First-principles data

[rev-vdW-DF2] the transition state for diffusion of N into the stepped Mo(321) surface, the most weakly bound atom of an adsorbed layer of 5.4 N atoms/nm² (3 per cell), with the others left on the surface, between its most stable site up to 2.15 Å deep and that 2.15 to 4.3 Å deep: lower of the two N vibrational frequencies perpendicular to the path (host atoms fixed) = 563 cm^-1, ν_⊥(N) (higher of two modes perpendicular to the path, fixed host) = 665 cm^-1
[r2SCAN] TiSi in Pnma, Ga on Ti's site (remark: not checked against measurements): heat of solution of gallium (references: bulk Ga and bulk Ti) = 3.85 eV
[r2SCAN] wurtzite AlN in P63mc, Mg on Al's site next to Y on Al's site, in its lowest form at each charge (remark: not checked against measurements): lowest principal value of the force dipole tensor at defect charge q = 0 (positive when it dilates the crystal) = 14.2 eV, P_2 (q = 0), elastic dipole tensor eigenvalue with P_1 ≤ P_2 ≤ P_3 (positive for expansion) = 25.3 eV, largest principal value of the elastic dipole tensor in charge state 0 (positive for lattice expansion) = 26.5 eV
[rev-vdW-DF2] clean Ta(110) single-crystal surface, ordered monolayer of the thiol C11H22S (R-SH → RS* + ½ H2, R = undec-10-enyl), 3.72 molecules per nm², 2 per cell (remark: not checked against measurements): ΔE_rxn per molecule (vs uncoated surface + gas, negative if favourable) = -3.63 eV, energy change per unit area on reaction of the gas with the uncoated surface (negative if energy is released) = -13.5 eV/nm², substrate work function before coating = 5.02 eV
[HSE06] quartz (SiO2) in P3_221, copper-tin pair (Cu_i–Sn_Si), charge 0, spin 1/2, about C1 symmetry, nucleus: O with 2 Si at 1.61 to 1.62 Å, 3.2 Å from the atom with the most spin (remark: this charge is never the stable one): l = 1 component of the spin population in the atom's PAW sphere = 0.015 electrons
[LAK on r2SCAN geometries] amorphous mixed oxide of indium, gallium and zinc in the atomic proportions 2:1:3, H atom (neighbours In at 1.97 Å (which has 4 O), In at 2.03 Å (5 O); nearest O at 2.64 and 2.78 Å) at an O vacancy holding one H (charge +1; as H on metal; the missing O was bonded to 2 In and 1 Ga; nearest metals In at 2.1 Å, In at 2.3 Å, Ga at 2.7 Å, Zn at 3.0 Å and Ga at 3.2 Å) (remark: such values missed their lab check, which had only other elements; a learned potential made the glass; includes a lasting rearrangement of the glass): C_Q(²H) = 0.039 MHz, asymmetry η_Q of the quadrupole coupling tensor = 0.31
[r2SCAN] Ni atom at the [1-210]-axis symmetric tilt grain boundary on the (20-21) plane of hcp Ru, substituting for Ru 1.3 Å from the boundary plane, one solute atom per 0.72 nm² (remark: this method missed its lab check): ΔE_seg (bulk Ru substitutional reference, negative = exothermic segregation) = -0.29 eV
[optB88-vdW//rev-vdW-DF2] Ni(CO)4* on Al-terminated Ni2Al3(10-11) (remark: the same calculation in rev-vdW-DF2 missed its lab check): adsorption energy ΔE_ads (exothermic negative) = -2.34 eV, formation energy relative to Ni(s), CH4(g), H2O(g) and H2(g) = 5.43 eV
[r2SCAN] amorphous mixed oxide of indium, gallium and zinc in the atomic proportions 5:1:3, Zn atom (neighbours O at 1.91, 1.98, 1.99 and 2.32 Å; nearest metal Ga at 2.91 Å; 4.74 Å from the defect) at an O vacancy with one H 2.4 Å away (charge 0; as H on metal; the missing O was bonded to 2 In, 1 Ga and 1 Zn; the metals nearest to the vacant site are In at 2.0 Å, In at 2.0 Å, In at 2.6 Å, In at 3.3 Å and Ga at 3.5 Å) (remark: not checked against measurements; a learned potential made the glass; the structure isn't a minimum in HSE06; it may ionize in a larger cell; the isotropic part lacks core polarization; this form is never the stable one in HSE06): A_iso(⁶⁷Zn) = 40.6 MHz, ⁶⁷Zn HFC tensor principal value of least magnitude = 40.0 MHz, intermediate-magnitude principal value of the ⁶⁷Zn hyperfine tensor = 40.0 MHz, principal value of A(⁶⁷Zn) with the largest magnitude = 41.7 MHz
[r2SCAN with semicore states] amorphous Ga-Zn-O with Ga:Zn = 1:1, Ga atom (bonded to 4 O at 1.82 to 1.89 Å), defect-free, quenched sample 5 (remark: such values missed their lab check; a learned potential made the glass): C_Q(⁷¹Ga) = 15.8 MHz
[HSE06] ordered In0.25Al0.75P in P-43m, gadolinium-for-indium substitution (GdIn), an ordered alloy: sole stable charge state = 0.00 e
[DD-PBE0 on HSE06 geometries] ordered Hf0.5Zr0.5O2 in Pc, gallium-aluminum pair (GaHf–AlHf), polar orthorhombic phase, Hf and Zr in alternate (001) planes, charge -1, spin 1/2, about C1 symmetry, nucleus: Ga with 4 O at 1.90 to 1.96 Å, part of the defect, 2.76 Å from the atom with the most spin (remark: this charge is never the stable one; the isotropic part lacks core polarization): isotropic hf interaction constant a of ⁶⁹Ga = -14.2 MHz, anisotropic part (A∥ − a_iso)/2 of the ⁶⁹Ga hyperfine interaction = 0.46 MHz
[PBEsol on HSE06 geometries] InGaZnO4 (indium gallium zinc oxide) in P2/m, oxygen vacancy (VO), Ga and Zn ordered in rows, charge +1, spin 1/2, on the O site with 3 In and 1 Zn at a mean 2.12 Å, about Cs symmetry, nucleus: Ga with 5 O at 1.86 to 2.13 Å, 3.59 Å from the atom with the most spin, mean of 2 alike (remark: this charge is never the stable one): e²qQ/h for ⁶⁹Ga = 13.3 MHz, atomic spin population (Voronoi partitioning) = 0.006 electrons
[HISS] O-vacancy–2H complex near the interface of a GeO2 overlayer on Ge(001), 0.4 Å into the amorphous GeO2 from interface 1 (remark: one site in one model; a metastable level in HSE06; the same calculation in HSE06 missed its lab check): defect level (+2/+1) above E_V of germanium = 0.72 eV
[HSE06 on r2SCAN geometries] amorphous In-Zn oxide (In:Zn = 1:1), In atom (bonded to 5 O; 2.67 Å from the defect) at an O vacancy (charge +2; the missing O was bonded to 2 In and 2 Zn; nearest metals In at 2.4 Å, In at 2.7 Å, Zn at 2.7 Å, Zn at 2.7 Å and Zn at 2.7 Å) (remark: such values missed their lab check, which had only other elements; a learned potential made the glass): C_Q(¹¹⁵In) = -227 MHz
[DD-PBE0 on HSE06 geometries] monoclinic HfO2 in P21/c, Nb on Hf's site, charge 0, spin 1/2, about C1 symmetry, nucleus: Hf with 7 O at 2.03 to 2.26 Å, 3.28 Å from the atom with the most spin: atomic spin population (Voronoi partitioning) = 0.000 electrons
[r2SCAN] amorphous mixed oxide of indium, gallium and zinc in the atomic proportions 1:4:1, 15 O atoms (those within 4 Å of the defect) at an O vacancy holding one H (charge -1; as H on metal; the missing O was bonded to 2 Ga and 1 Zn; nearest metals Ga at 1.3 Å, Ga at 1.7 Å, Zn at 2.1 Å, Ga at 3.0 Å and Ga at 3.5 Å) (remark: not checked against measurements; a learned potential made the glass; metals trap two of the electrons, and in HSE06 such forms are almost never as stable as charge +1; without the cell's charged background, about 0.2 eV higher per unit of positive charge): mean initial-state ΔE_B(O 1s) relative to the same atoms with no defect = 0.03 eV
[r2SCAN-D4/SMD//B3LYP-D4 with no outer waters] aqueous conversion of [TiO(C2H3O2)2(OH)2]²⁻ (distorted octahedral, singlet, ligand bound by 3 carboxyl O) to [TiO(C2H3O2)2(OH)2]²⁻ (square pyramidal, singlet, ligand bound by 2 carboxyl O), ligand, in any protonation state: acetate (remark: not checked against measurements): standard Gibbs free energy change at 25 °C = 7.5 kJ/mol
[RPBE ΔSCF on r2SCAN+rVV10 geometries] TaN(100) (cubic, clean, distorted), C atom (in C2H6N; bonded to 3 H and N; one of 2 alike) of reacted Sn(NMe2)4 (split into C6H18N3Sn (on Ta) and C2H6N (on Ta)), coverage 0.65 per nm² (remark: its lab check passed, but had no case like this; the thin slab distorts; the surface is metastable, as it has a lower form; the slab is probably too thin, so it may be 0.4 eV off; other products may be lower): C 1s binding energy (referenced to the Fermi level, calibrated to one measured line) = 285.93 eV
[HSE06 on r2SCAN+rVV10 geometries] polar o-Hf0.5Zr0.5O2 with 12.5% of the cations replaced by Ti, clamped to the polar phase's (111) plane at +2% biaxial strain, in its own lowest orientation, one quasi-random Hf14Zr14Ti4O64 cell (remark: not checked against measurements): energy above the polar Pca2_1 film = 0.0 meV per formula unit
[transition-state theory with Eckart tunneling on r2SCAN-D4//ωB97X-D3(BJ)] gas-phase silylation Cu(dmap)2 + Si2H6 → Cu(SiH3)(dmap) + SiH3OCH(CH2N(CH3)2)(CH3), dmap: 1-dimethylamino-2-propoxide (remark: not checked against measurements): log10 of the high-pressure-limit rate constant (cm³ molecule⁻¹ s⁻¹) at 100 °C = -20.0, log10 of the high-pressure-limit rate constant (cm³ molecule⁻¹ s⁻¹) at 200 °C = -19.1, log10 of the high-pressure-limit rate constant (cm³ molecule⁻¹ s⁻¹) at 300 °C = -18.5, log10 of the high-pressure-limit rate constant (cm³ molecule⁻¹ s⁻¹) at 400 °C = -18.0
[ωB97M(2) with measured sublimation enthalpies] reaction Pt(acac)2(g) + 8 O2(g) → Pt(s) + 10 CO2(g) + 7 H2(g), acac: acetylacetonate (remark: the same calculation in ωB97M-V missed its lab check): reaction enthalpy ΔH at T = 298 K = -33.70 eV
[ωB97M-V/SMD//B3LYP-D4 with no outer waters and a literature proton hydration energy] the aqueous equilibrium [Zr(H3SiO4)(OH)(H2O)6]²⁺ ⇌ [Zr(H3SiO4)(OH)2(H2O)3]⁺ + 2 H2O + H⁺, ligand, in any protonation state: silicate (remark: this method missed its lab check; the method's mean absolute error on like measurements is 4.1 log units): pKa (25 °C) = -6.3, standard Gibbs free energy of reaction at 25 °C = -35.9 kJ/mol
[ωB97M-V/C-PCM//B3LYP-D4] the aqueous cleavage of the Ge-O bond of Ge(OH)3-OGe(OH)3 (a cluster model of GeO2) by HF2⁻, no further explicit waters, etchant at 1 mol/L, associative path (remark: this method missed its lab check; the vibrations don't confirm a saddle; with so few waters the separated reactants lie too high, so the etchant seems too reactive): relative Gibbs energy of TS2 (Ge-O cleavage and H transfer, 25 °C, separated reactants = 0) = 9.8 kJ/mol
[optB86b-vdW on r2SCAN geometries] RuTi in Pm-3m, Li migration by the vacancy mechanism, on Ti's site, paired with a vacancy of Ti, rich limits set by the pure elements or spontaneous vacancies, ignoring other compounds (remark: the same calculation in r2SCAN missed its lab check; may not be converged with the cell's size; an upper bound; diffusion in real samples may be far faster): Q with thermal equilibrium vacancies (Ru-rich limit) = 5.04 eV, Q with thermal equilibrium vacancies (Ti-rich limit) = 6.57 eV
[PBEsol on rescaled r2SCAN geometries] intermetallic AuAl2 in Fm-3m, boron trapped by the aluminum vacancy, B next to 7 Al and 1 Au, one Au atom moved from its own site to a site of Al, including the vacancy's formation, B taken from B2H6 with release of H2, removed Al referred to the pure element (remark: not checked against measurements): solution energy without ZPE correction = 2.40 eV, solution energy E_sol with r²SCAN ZPE = 2.03 eV
[HSE06] rhombohedral LaAlO3 in R-3c, silicon-for-lanthanum substitution (SiLa), with the pure elements as reservoirs (remark: a hybrid suits this metal reservoir poorly; not checked against measurements): formation energy ΔE_f with the Fermi level at the center of the bandgap = 5.80 eV, lowest-formation-energy charge state at midgap = 1 e, formation energy in the +1 charge state with the Fermi level at the valence band maximum = 3.06 eV, formation energy in the -1 charge state with the Fermi level at the valence band maximum = 10.27 eV
[ωB97M-V/SMD//B3LYP-D4] first transition state in the aqueous cleavage of the Si-O bond of Si(OSiH3)3-OSiH3 (a cluster model of SiO2) by HF with HCl, 3 further explicit waters, etchant at 1 mol/L, its parts already together, associative path; at this point: Si-F forms and 2 H transfers: WBI(Si–O_leaving) = 0.57, intrinsic atomic orbital (IAO) charge on the Si center = 1.89 e, intrinsic atomic orbital (IAO) charge of the departing oxygen = -0.98 e, Si-F WBO (bond being formed) = 0.23
[LAK on r2SCAN geometries] amorphous Ga-Zn-O with Ga:Zn = 2:1, Ga atom (bonded to 4 O; 3.52 Å from the defect) at an O vacancy (charge 0; the missing O was bonded to 2 Ga and 2 Zn; nearest metals Zn at 1.6 Å, Zn at 1.6 Å, Ga at 1.9 Å, Ga at 2.5 Å and Ga at 3.5 Å) (remark: such values missed their lab check; a learned potential made the glass; the sign means little, as η is near 1): C_Q(⁷¹Ga) = 11.8 MHz
[ωB97X-D3(BJ)] the gas-phase oxidative addition WCp2 + Cl2 → WCp2Cl2: ΔS‡ for the triplet channel referenced to the isolated reactants (T = 298 K, p = 1 bar) = -116.4 J/(mol K), ΔE_ZPE (triplet TS minus separated reactants) = 1.3 kJ/mol
[ωB97M-V/SMD//B3LYP-D4] aqueous cleavage of the Si-Si bond of SiH(NH2)2-SiH3 (a cluster model of silicon-rich nitride) by F⁻, 3 further explicit waters, etchant at 1 mol/L, associative path (remark: this method missed its lab check; the change with temperature is unreliable): Gibbs energy of activation at 80 °C taken as the largest increase from the reactants or any preceding minimum = 67.4 kJ/mol, log10 k (Eyring, per bond, k in s⁻¹, 80 °C, 1 M etchant) = 2.9
[PBEsol on rescaled r2SCAN geometries] intermetallic Pd2Al3 in P-3m1, suspended (11-20)-oriented film, 1.05 nm in thickness,, 5 atomic layers, 300 K, current along [1-100] (remark: not checked against measurements): width-normalised Sharvin conductance G_Sh/W = 6.88 G₀/nm, Sharvin conductance per unit area = 0.507 ×10¹⁵ S/m², specific ballistic conductance (G/A) divided by its bulk value = 0.889, electrical conductivity normalized to the bulk value for the same constant relaxation time = 0.543